TaNb2Mn3Co3Ga3 (space group Imm2) was studied in LDA (remark: doubtful: it includes the strain energy of another functional's geometry), where its energy of mixing from TaMnCoGa and NbMnCoGa in the F-43m structure equals -0.268 meV/atom.